Calculated properties

Crystal, Space group, Case, Functional, Remark, Result
P on Se's site beside a vacancy of Se across the layer in free-standing monolayer 2H-WSe2, -, -, HSE06, a charge is only barely stable; such values missed their lab check, (1+/0) CTL above the VBM 0.10 eV; (1+/0) CTL below the CBM 1.97 eV; charge-state transition energy E(+1/0) on the absolute vacuum scale -5.37 eV
"SrTiO3 (perovskite, 8 f.u. cell, 4 Bi in place of Sr, 4 Sc in place of Ti)", -, "one SQS realization, stress-free, space group Cc, pseudocubic lattice axes a ≤ b ≤ c, monodomain at 0 K, mechanically clamped", LDA, "the same calculation in r2SCAN+rVV10 missed its lab check; a very soft mode makes the permittivity uncertain along one axis; the cell is polar, so this may be a frozen ferroelectric's response; omits the quantum motion that keeps real SrTiO3 non-polar", orientationally averaged static dielectric constant 102; εs along a 76.3; b-axis static dielectric constant 114; static dielectric tensor component εcc 114
single Zn-for-Ti substitution 4.6 Å deep in the Si/Ti-terminated C54-TiSi2(131) slab, -, a < b < c setting, BEEF-vdW on rescaled rev-vdW-DF2 geometries, the same calculation in rev-vdW-DF2 missed its lab check on pure metals, Zn-for-Ti substitution energy vs. solid zinc and titanium 3.15 eV
cubic Y2O3, "Ia-3, cubic", "Sb_Y center, charge -3, spin 1/2, on the Y site with 6 O at a mean 2.28 Å, about C2 symmetry, nucleus: O with 3 Y at 2.20 to 2.23 Å, 3.26 Å from the atom with the most spin, mean of 2 alike", HSE06, this charge is never the stable one, integrated p spin density inside the atomic PAW sphere 0.016 electrons
gas-phase reaction GeClF3 + HF → GeF4 + HCl, -, -, ωB97X-D3(BJ), -, reaction entropy change ΔS at 298 K and a pressure of 1 bar -9.6 J/(mol K); zero-point energy correction to the reaction enthalpy -3.9 kJ mol⁻¹
HfO2, "Pca21, orthorhombic", "N_O-N_O associate, charge -1, spin 1/2, on the O site with 3 Hf at a mean 2.10 Å and the O site with 4 Hf at a mean 2.18 Å, about C1 symmetry, nucleus: O with 3 Hf at 2.02 to 2.16 Å, 2.71 Å from the atom with the most spin", HSE06, this charge is never the stable one; the electron may be partly the host's own, ¹⁷O A_iso -9.23 MHz; ¹⁷O dipolar hyperfine coupling T (A∥ = a_iso + 2T) -5.25 MHz; ¹⁷O NQCC 1.88 MHz; nuclear quadrupole coupling asymmetry η 0.49; Voronoi atomic spin population ρ 0.029 electrons; PAW-sphere s spin population of the atom 0.001 electrons
bare (11-20) face of AlN, -, "reaction GeH4(g) → GeH3* + H* (dissociative adsorption; GeH3 goes to the N atom and H to the Al atom) at two bonded surface atoms (bare Al and bare N), simulation box cross-sectional area: 1.07 nm2", rev-vdW-DF2//r²SCAN+rVV10, r2SCAN+rVV10 missed its lab check on barriers, activation energy from the adsorbed state 0.62 eV; ΔE‡ relative to separated reactants 0.07 eV; activation energy of the backward reaction 1.15 eV
"As dangling bond (backed by one As, one Ga and one In) with added O near the interface of Al2O3 on As-terminated In0.5Ga0.5As(001)", -, "at a depth of 0.9 Å in In0.5Ga0.5As, measured from interface 1 between its upper As-terminated (001) face and Al2O3", HSE06, one site in one model; the passivant doesn't stay bonded at the defect; the defect moves or rebonds away from this site, "spin-only total magnetic moment of the supercell, charge state -3 0.00 μB; d_min of the O atom (bond to Al, q = -3) 1.776 Å; IAO-based partial atomic charge on O at total charge -3 -0.91 e"
monolayer GaSe-type AlS on a polar monolayer of α-In2Se3-type Ga2S3, -, "1×1 on 1×1 cells, the polar layer strained to fit, the polar layer's dipole towards GaSe-type AlS, which lies on its fourfold side", rev-vdW-DF2, not checked against measurements, VBM relative to the vacuum level above -5.415 eV; conduction band minimum relative to the top vacuum level -4.324 eV
"hydroxylated wurtzite ZnO(0001), with 5.6 bridging OH per nm²", -, "surface O atom (bonded to 3 Zn, and to In of the adsorbate; level with the adsorbate-free surface's top heavy atom) beside the adsorbed product of the step O-H* + InCp → O-In* + CpH, coverage 0.92 per nm²", r²SCAN+rVV10, the slab has an unscreened polarization field; the product may have lower forms, shortest O–Zn bond length 2.05 Å; max. O-Zn bond distance 2.19 Å; substrate–adsorbate bond distance d(O–In) 2.10 Å
an extra Ag atom in amorphous Si3N4, -, "charge -1, Fermi level at mid-gap, mean over cells' lowest sites", HSE06 on r²SCAN geometries, not checked against measurements; a learned potential made the glass; the guest binds to a flaw of the glass in some cells, dissolution energy with respect to a free Ag atom -0.22 eV
monoclinic ZrO2, -, "Ag_Zr center, charge 0, spin 1/2, about C1 symmetry, nucleus: Zr with 7 O at 2.05 to 2.29 Å, 2.12 Å from the atom with the most spin", HSE06, "a lower, rearranged state exists; the isotropic part is numerically unsure by about 3 MHz; the isotropic part lacks core polarization", a_iso(⁹¹Zr) 12.0 MHz
clean Ir(111) surface, -, "band of the antisymmetric C-H stretch of CH3 bonded to Al and Ir (the lower in wavenumber of 2 such; one mode per cell) at the reacting site before the step Cl* + AlMe2* → AlMe2Cl (earlier: AlMe2Cl monomer dissociates at its bond to Cl), computational cell 1.0 nm² in area", rev-vdW-DF2, not checked against measurements, per-cell infrared absorption intensity for light polarized normal to the surface 0.0 km/mol
zinc-blende GaAs, F-43m, "B on Ga's site next to a vacancy of As, net spin 0 μB at charge +3 and 1 μB at charge +2", HSE06, one charge is never the lowest (negative U), total mass-weighted distortion ΔQ (+3/+2) 5.05 amu^½ Å; largest atomic displacement between the +3 and +2 charge states 0.38 Å
bilayer of BiTeI (I-Bi-Te from the bottom) on BiTeI (Te-Bi-I from the bottom) in AbC BcA stacking, -, "sites labeled bottom to top, uppercase for anions and lowercase for cations", r²SCAN+rVV10, not checked against measurements, energy difference ΔE from the AbC AbC configuration 2.90 meV per unit cell; interlayer separation measured between the facing planes of atoms 3.376 Å; in-plane rigid-layer mode frequency 9.8 1/cm; interlayer breathing frequency ωLB in the rigid-layer model 20.8 1/cm
AlSb(110) clean surface, -, "reaction GaCl3(g) → GaCl2* + Cl* (dissociative adsorption; GaCl2 goes to the Sb atom and Cl to the Al atom) at two bonded surface atoms (bare Al and bare Sb), slab model with a 1.61 nm² lateral cell", r²SCAN+rVV10, this method missed its lab check on barriers; other bonds change too; the saddle may be that of another motion, barrier for the reverse reaction 0.24 eV
α-Al2O3, -, "Ga_Al-O_i associate, charge -1, spin 1/2, about C1 symmetry, nucleus: O with 3 Al at 1.85 to 1.98 Å and 1 O at 1.86 Å, part of the defect and with the most spin", HSE06, this charge is never the stable one, principal component of A(¹⁷O) with the smallest absolute value 27.4 MHz; intermediate-magnitude principal value of the ¹⁷O hyperfine tensor 28.0 MHz; ¹⁷O principal hyperfine coupling constant (largest in magnitude) -232 MHz; core spin-polarisation contribution to A_iso(¹⁷O) 73.6 MHz
Cu, "Fm-3m, cubic", "bromine interstitial migration, via kick-out of Cu by Br, p(HBr) = p(H2) = 1 bar, assuming the dilute limit and no compound formation", PBEsol + harmonic transition-state theory on rescaled r²SCAN geometries and vibrations, "not checked against measurements; the small cell strains the interstitial, raising its energy; the small cell strains the saddle, raising its energy; one saddle of the network is mostly a move of host atoms, with an assumed prefactor; one hop wasn't confirmed by a DFT saddle, so a barrier may be higher", base-10 logarithm of the permeability in atoms per meter per second at 100 °C -66.9; base-10 logarithm of the permeability in atoms per meter per second at 400 °C -29.2; base-10 logarithm of the permeability in atoms per meter per second at 800 °C -11.7
NbSi2, "P6222, hexagonal", "suspended (0001)-oriented film, 1.76 nm in thickness,, number of atomic layers N = 8", PBEsol on rescaled r²SCAN geometries, this method missed its lab check on elements' work functions, WF 4.07 eV
amorphous In2O3, -, "H atom (neighbours In at 1.88 Å (which has 4 O), In at 1.93 Å (5 O); nearest O at 2.67 and 2.71 Å) at an O vacancy holding one H (charge +1; as H on metal; the missing O was bonded to 4 In; nearest metals In at 1.9 Å, In at 2.2 Å, In at 2.2 Å, In at 2.7 Å and In at 3.4 Å)", LAK on r²SCAN geometries, "such values missed their lab check, which had only other elements; a learned potential made the glass", ²H NMR quadrupolar coupling parameter C_Q 0.057 MHz; asymmetry parameter of the nuclear quadrupole interaction 0.28
amorphous InGaZnO4 (cooled at 3 K/ps), -, "Ga atom (bonded to 4 O; 2.44 Å from the defect) at an O vacancy (charge 0; the missing O was bonded to 2 In and 1 Ga; nearest metals In at 1.4 Å, In at 2.3 Å, Ga at 2.4 Å, In at 3.1 Å and Zn at 3.2 Å)", r2SCAN, such values missed their lab check; a learned potential made the glass, quadrupole interaction constant C_Q of the ⁷¹Ga nucleus -28.6 MHz; asymmetry parameter of the nuclear quadrupole interaction 0.82
A-type La2O3, -, "Sn_La center, total spin moment of 0 μB in the +1 charge state and 1 μB in the 0 charge state, with a metastable structure in the +1 charge state", DD-r²SCAN, one charge is never the lowest (negative U); the host also self-traps holes; such values missed their lab check, vertical photoluminescence energy for hole capture at charge 0 1.95 eV; E_abs for hole photoemission to the valence band from q = +1 (vertical) 4.81 eV
BN, "F-43m, cubic", "cleavage fracture on (100) planes, interlayer spacing 0.90 Å at the cut, B termination on one face and N on the other", r²SCAN+rVV10 on r²SCAN geometries, not checked against measurements; may depend on the slab's thickness, "relaxed cleavage energy (sum over both faces, 1×1 cell) 18.78 J/m²; rigid decohesion energy (sum over both surfaces, no relaxation) 19.49 J/m²"
subsurface interstitial P under the Mo(110) surface, -, "1.8 P atoms/nm², most stable site 2.15 to 4.3 Å deep", rev-vdW-DF2, in this small cell a structure with slid planes lies lower, largest atomic displacement in the host lattice 0.57 Å; deformation energy E_def of the host lattice 3.89 eV
rock-salt PbS, -, As_Pb center, HSE06, -, distance between As and its nearest neighbor S in the +1 charge state 2.29 Å; displacement of As from the lattice site in charge state +1 0.47 Å
AlIn3As4, "P-43m, cubic", "Li_i center, ordered phase of the alloy", r²SCAN+rVV10 with HSE06 band edges + a hydrogenic model with r²SCAN's band mass, "a lower state may be missing; spin-orbit coupling matters here, and is left out", (1+/0) CTL above the VBM 1.03 eV; (1+/0) CTL below the CBM 0.00 eV
interstitially incorporated P in amorphous Ru37Ta37N26, -, "initially placed in the largest voids and relaxed, averaged over sites", PBEsol on r²SCAN geometries, the same calculation in r2SCAN missed its lab check; a learned potential made the glass; single hops understate the barrier to diffusion, "lowest single-hop migration barrier 1.37 eV; solution energy at the saddle point of the lowest-barrier hop, relative to bulk P 0.86 eV"
bare β-Si3N4(0001), -, "C atom (bonded to O and Mo, and to N of the surface; one of 2 alike) of intact adsorbed Mo(CO)6, coverage 0.67 per nm²", r²SCAN ΔSCF on r²SCAN+rVV10 geometries, "not checked against measurements; the surface is metastable, as it has a lower form; at best metastable, as a reacted form is lower; less sure, as electrons probably drifted into a level that the hole pulls down", C 1s CLS relative to the C bonded to O and Mo in gas-phase molybdenum hexacarbonyl -0.94 eV; final-state (screening) part of the C 1s shift (relative to C bonded to O and Mo in gaseous hexacarbonylmolybdenum) -1.71 eV
CoSi2, "Fm-3m, cubic", "brittle cleavage along a (111) sheet of Se solutes occupying Si lattice sites, CaF2-type structure, Se areal density 2.05 nm⁻² or 1 per 4 in-plane primitive cells, neutral supercell, cut between layers spaced 1.53 Å, Si outermost on both faces", r2SCAN, -, unrelaxed W_sep at large separation 2.771 J/m²
gas-phase reaction AlH2(SiH3) → AlH(SiH3) + H, -, -, a collision-limit estimate on ωB97M-V//PBE0-D3(BJ), not checked against measurements, log10 of the upper-bound first-order rate constant (s⁻¹) in the high-pressure limit at 400 °C -10.5
4H-SiC, "P63mc, hexagonal", "Al_Si-Mg_Si associate, 4H host, one h and one k site of the Si sublattice, 0 charge state, spin-3/2, near-Cs symmetry", HSE06, such values missed their lab check; not corrected for spin contamination; values under 150 MHz may be the supercell's, electron spin dipole-dipole part of the fine-structure parameter D 160 MHz; spin-spin ZFS parameter abs(ESS) 2 MHz
In-Zn-O in the amorphous phase (In:Zn at. ratio 1:3), -, "In atom (bonded to 6 O; 3.65 Å from the defect) at interstitial H (charge -1; as H on metal; nearest metals Zn at 1.6 Å, Zn at 2.4 Å, Zn at 2.4 Å, Zn at 2.7 Å and Zn at 3.2 Å)", LAK on r²SCAN geometries, "such values missed their lab check, which had only other elements; a learned potential made the glass; usually not the lowest form at this charge; includes a lasting rearrangement of the glass", ¹¹⁵In NQCC (C_Q) 184 MHz